At the LDA level, Sn2S3Te (space group R-3m) shows a Γ-point frequency of the computational cell's topmost phonon branch of 294.7 1/cm.
According to LDA, a neutral N vacancy (V_N) in AlIn2NAs2 (space group Imm2) (30-atom simulation cell, with respect to the elemental phases) (remark: doubtful: it includes the strain energy of another functional's geometry) has a defect formation energy of 0.71 eV.
According to PBEsol, HfSnS4 (space group Imma) has a hole effective mass (harmonic mean over directions) of 0.327 m_e.
According to HSE06@PBE, an isolated sheet of Sb2S3 (antimony trisulfide) has an electron affinity of 4.02 eV.
According to PBE+D3(BJ), an isolated sheet of AsPS3 (space group P2_1/c) (number of layers: 2) has an ionisation energy of 5.71 eV.
At the PBE level, the (110) surface of diamond cubic Si (space group Fd-3m) (5.8 Å film, hydrogen-capped) (remark: doubtful: it includes the strain energy of another functional's geometry) shows a γ (relative to bulk and molecular H2) of 0.140 J/m².
According to PBE, a (11-20)-oriented surface of AlIn4P2As3 (space group R3m) (film thickness 4.2 Å) has a ⟨dNN⟩ of 2.506 Å, a distance between the top and bottom atomic planes of the slab of 2.890 Å and a smallest interatomic separation of 2.311 Å.
At the PBE level, Pd substituting for Ni (site 3 of 3) in NiCuAl3 (space group P3m1) (1 in 9) shows a substitution energy of -0.22 eV.
According to PBEsol, a (110) film of SrCaPBr (about 9 Å thick (on the ordered crystal's own axes)) has a theoretical minimum direct energy gap of 0.528 eV.
According to PBE, Zr4CN3 (space group Pm-3m) has a G_VRH of 156.5 GPa, a modulus of elasticity (Hill average) of 387.0 GPa and a mixing enthalpy with respect to Fm-3m ZrN and Fm-3m ZrC of -29.02 meV atom⁻¹.
According to PBE, Sb substituting for Sn in rhombohedral K2Sn2O3 (space group R-3m) (1 in 8) (remark: doubtful) has a total spin moment per cell of 0.250 Bohr magnetons and a maximum atom-resolved spin moment of 0.031 Bohr magnetons.
At the PBEsol level, a film, in (001) orientation, of GaCo2As (~9 Å thick, indexed on the ordered crystal's axes, outermost Co replaced by Pt) (remark: doubtful) shows a work function of 4.90 eV.